Calculations on Ag2FeBr4 [Cmmm] with HISS yield a maximum local spin moment of 3.755 μ_B.
Calculations on ordered Mg₀.₂₅Zn₀.₇₅S [P4̄m2, #115] (keeping the CdZn₃S₄ lattice) with DFT (PBEsol) yield an εs of 8.7.